First-principles data

gaseous IrOBr3⁻, anion of: tribromooxoiridium by ωB97M-V//ωB97X-D3(BJ) -> spin multiplicity of the ground state 2